Compound & Symmetry & Case & Functional & Remark & Formation enthalpy [eV] \\
\hline
MgZn5SSe5 & Pm & neutral Se vacancy (site 3 of 5), 24-atom cell, from the pure elements & HSE & - & 4.04 \\
CdHgSeTe & P3m1 & neutral Hg-on-Te antisite (next to 1 Cd and 3 Hg), 32-atom cell, from the pure elements & r²SCAN & - & 1.55 \\
Al2GaIn4N7 & Cm & V_In (q = 0) (site 4 of 4), supercell size: 28 atoms, reference: pure elements & r²SCAN & - & 5.98 \\
SnGaBiTe & R3m & Bi_Ga (q = 0), supercell size: 28 atoms, reference: pure elements & MACE-MPA-0 (machine-learned potential) & doubtful: it includes the strain energy of another functional's geometry & 0.97 \\
TiTaNbC3 & P3m1 & neutral C vacancy (site 3 of 6), 48-atom cell, from the pure elements & r²SCAN & - & 1.12 \\
Zn3RhCa2 & R-3m & Rh_Ca (q = 0), supercell size: 24 atoms, reference: pure elements & PET-OMAD-S (machine-learned potential) & - & 0.32 \\
BiLa14Mg & P4/mmm & V_La (q = 0) (site 2 of 5), supercell size: 32 atoms, reference: pure elements & r²SCAN & - & 1.38 \\
Pd6AuCu2Sn3 & Pmmm & neutral Cu-on-Sn antisite (next to 2 Au, 2 Cu and 8 Pd), 24-atom cell, from the pure elements & r²SCAN & - & 0.48 \\
Sc2Pt3CuSi4 & P-4m2 & neutral Pt-on-Sc antisite, 40-atom cell, from the pure elements & GGA-PBEsol & - & 2.43 \\
Rh4FeMg2Ge & P4/mmm & V_Ge (q = 0), supercell size: 32 atoms, reference: pure elements & PET-OMat-S (machine-learned potential) & - & 3.44 \\
HfZrTi2Si8 & Pmm2 & neutral Ti vacancy (site 1 of 2), 48-atom cell, from the pure elements & r²SCAN-L & doubtful: it includes the strain energy of another functional's geometry & 2.79 \\
AgPt9V2 & P4/mmm & Ag_Pt (q = 0) (site 3 of 4), supercell size: 24 atoms, reference: pure elements & mBEEF & doubtful: it includes the strain energy of another functional's geometry & 1.19 \\
CrMo3Hf2 & R-3m & Mo_Cr (q = 0), supercell size: 24 atoms, reference: pure elements & HSE & doubtful: it includes the strain energy of another functional's geometry & -1.34 \\
PdHfSi & P31m & Pd_Si (q = 0) (next to 3 Hf and 6 Pd), supercell size: 27 atoms, reference: pure elements & HSE & doubtful: it includes the strain energy of another functional's geometry & 0.82 \\
TiNbMo6 & Amm2 & neutral H interstitial, 32-atom cell, from the pure elements & BEEF-vdW & doubtful: it includes the strain energy of another functional's geometry & 0.36 \\
YGe2TaO8 & I-4m2 & neutral Ge vacancy (site 2 of 2), 36-atom cell, from the pure elements & HSE & doubtful: it includes the strain energy of another functional's geometry & 7.38 \\
In5P2As2Sb & Cm & V_In (q = 0) (next to 2 As and 2 P), supercell size: 30 atoms, reference: pure elements & GGA-PBEsol & - & 3.44 \\
CuAuMg4 & I422 & Au_Mg (q = 0), supercell size: 48 atoms, reference: pure elements & PET-MAD-S 1.6 (machine-learned potential) & - & -0.29 \\
Al4NAs3 & C2 & neutral As vacancy (site 2 of 2), 48-atom cell, from the pure elements & optB86b-vdW & doubtful: it includes the strain energy of another functional's geometry & 0.97 \\
In2ZnPt9 & P4/mmm & In_Pt (q = 0) (site 3 of 4), supercell size: 24 atoms, reference: pure elements & r²SCAN+SOC & doubtful: it includes the strain energy of another functional's geometry & -0.05 \\
Sn4AuPd3Ba2 & P-4m2 & Au_Pd (q = 0) (4-fold site), supercell size: 30 atoms, reference: pure elements & r²SCAN & - & 0.19 \\
Rh4ScLa2P3 & P-4m2 & Sc_Rh (q = 0) (site 1 of 3), supercell size: 30 atoms, reference: pure elements & GGA-PBEsol & - & 0.17 \\
MgCaGe & P31m & V_Mg (q = 0), supercell size: 27 atoms, reference: pure elements & SCAN+rVV10 & doubtful: it includes the strain energy of another functional's geometry & 1.74 \\
Sc4YMgSe8 & R3m & V_Se (q = 0) (next to 4 Sc), supercell size: 28 atoms, reference: pure elements & optB88-vdW & doubtful: it includes the strain energy of another functional's geometry & 4.49 \\
HgCdSe2 & I-42d & V_Cd (q = 0), supercell size: 32 atoms, reference: pure elements & MS1 & doubtful: it includes the strain energy of another functional's geometry & 2.97 \\
Mo2TiZr3N6 & P-1 & V_N (q = 0) (next to 2 Mo, 1 Ti and 3 Zr), supercell size: 36 atoms, reference: pure elements & MS-B86bl & doubtful: it includes the strain energy of another functional's geometry & 2.65 \\
AlIn3Zn2O8 & R-3m & O_i (q = 0), supercell size: 28 atoms, reference: pure elements & GGA-PBEsol & - & 1.61 \\
AgMo7 & P4/mmm & C_i (q = 0), Mo-rich limit, 32-atom supercell & HSE & doubtful: it includes the strain energy of another functional's geometry & 0.70 \\
NiCa2C2 & P-3m1 & V_Ni (q = 0), supercell size: 30 atoms, reference: pure elements & HSE & doubtful: it includes the strain energy of another functional's geometry & 1.91 \\
Al4Co3Ir & P4/mmm & Co_Ir (q = 0), supercell size: 32 atoms, reference: pure elements & DFT-LDA & doubtful: it includes the strain energy of another functional's geometry & 0.71 \\
GaIn6NAs6 & P1 & V_As (q = 0) (site 4 of 6), supercell size: 42 atoms, reference: pure elements & r²SCAN & doubtful: it includes the strain energy of another functional's geometry & 2.38 \\
InLa7 & Fm-3m & V_La (q = 0) (next to 2 In and 10 La), La-rich limit, 32-atom supercell & r²SCAN+SOC & - & 1.35 \\